First-principles data

1. hexagonal La₂O₂S: r2SCAN unit cell dimension a 4.054 Å, lattice parameter c 6.955 Å, density 5.734 g/cm³, average distance from each atom to its closest neighbor 2.541 Å [experiment: a = 4.04 Å (hexagonal), density = 5.87 g/cm³ (293 K)]
2. Ca2Bi (I4/mmm): PBEsol unit cell dimension a 4.791 Å, lattice parameter c 16.81 Å, density 4.977 g/cm³, average distance from each atom to its closest neighbor 3.229 Å [experiment: a = 4.72, c = 16.54 Å (X-ray diffraction)]
3. D022 NbAl₃ (I4/mmm, tetragonal), at 15 GPa: PBEsol unit cell dimension a 3.710 Å, lattice parameter c 8.290 Å, density 5.060 g/cm³, average distance from each atom to its closest neighbor 2.623 Å, minimum first-shell coordination distance d_min of Al 2.623 Å, maximum distance from Al to its first-shell neighbors 2.781 Å [experiment: NbAl3 (DO22, I4/mmm) at ambient pressure: density = 4.5 g/cm³ (approximate); NbAl3 (D0_22, I4/mmm) at ambient pressure: a = 3.841, c = 8.609 Å]
4. SrGaGeH (P3m1), +2% biaxial strain in the (0001) plane: PBEsol unit cell dimension a 4.282 Å, lattice parameter c 4.796 Å, density 5.037 g/cm³, average distance from each atom to its closest neighbor 2.131 Å, minimum first-shell coordination distance d_min of Ga 1.743 Å, maximum distance from Ga to its first-shell neighbors 1.743 Å